DFT results

α-cristobalite SiO2 (101) with a trimethylsiloxy grafting density of 2.4 nm⁻² and a surface OH density of 2.4 nm⁻², surface C atom (bonded to 3 H, and to C of the adsorbate; 1.1 Å below the adsorbate-free surface's top heavy atom) beside reacted acetylacetone (enol) (turned into C6H11O2 (with CH3 from the slab, on Si)), coverage 0.61 per nm²
functional: r²SCAN+rVV10
remark: one of several forms of this termination; other products may be lower
C-H bond distance: 1.09 Å
C–C bond length to the adsorbate: 1.53 Å